compound	space group	case	method	remark	defect formation energy [eV]
tetragonal AuNi₅Te₈	I4̄m2	neutral Vac_{Te} defect (next to 4 Ni), supercell size: 28 atoms, reference: pure elements	r2SCAN meta-GGA	-	1.8
monoclinic Pt₂GeSi	P2₁/m	neutral Si_{Pt} defect (site 2 of 2), supercell size: 32 atoms, reference: pure elements	MACE-MPA-0 (machine-learned potential)	-	2.5
monoclinic Ta₂W₂SSe₇	Pm	neutral Cuᵢ defect, supercell size: 24 atoms, reference: pure elements	BEEF-vdW	doubtful: it includes the strain energy of another functional's geometry	0.2
HfNbN2	P-6m2	neutral Nb-on-Hf antisite (site 1 of 2), 48-atom cell, from the pure elements	SevenNet-l3i5 (machine-learned potential)	-	1.5